formula; space group; case; theory; remark; result
Mn2Ga2Si; -; (0001) film, about 10 Å thick (on the ordered crystal's own axes), with Al for the outermost Ga; SOGGA; -; "D(E) averaged from about 0.2 eV below to about 0.2 eV above EF 0.595 states/eV per atom; spin polarisation near the Fermi level 28.69 %; maximum site-projected spin moment 2.794 μ_B"
HfTiNi2; P21/m; (010) surface, 5.9 Å film; MS1; -; D(E) averaged from about 0.2 eV below to about 0.2 eV above EF 1.021 states/eV per atom
Ni5Cr; P-62m; (10-10) face, t_film = 3.7 Å; DFT-HSE06; -; "D(E) averaged from about 0.2 eV below to about 0.2 eV above EF 0.188 states/eV per atom; spin polarisation near the Fermi level 27.52 %; maximum site-projected spin moment 3.228 μ_B"
BiInMg2; Pmmn; (100) face, t_film = 8.0 Å; DFT-r2SCAN; doubtful; D(E) averaged from about 0.2 eV below to about 0.2 eV above EF 0.379 states/eV per atom
BiCuCa; -; thin film exposing the (110) face, ca. 9 Å thick, outermost calcium exchanged for barium; DFT (LDA); -; D(E) averaged from about 0.2 eV below to about 0.2 eV above EF 0.177 states/eV per atom
Pd4Sc2LaMg; R-3m; (11-20) face, t_film = 11.4 Å; r2SCAN+D3(BJ)-ATM; -; D(E) averaged from about 0.2 eV below to about 0.2 eV above EF 0.681 states/eV per atom
Zn6Au3Ca2; P-62m; (10-10) face, t_film = 19.8 Å; DFT-HSE06; doubtful; D(E) averaged from about 0.2 eV below to about 0.2 eV above EF 0.329 states/eV per atom
Au4Ti; I4/m; (101) face, t_film = 16.9 Å; SOGGA; -; D(E) averaged from about 0.2 eV below to about 0.2 eV above EF 0.499 states/eV per atom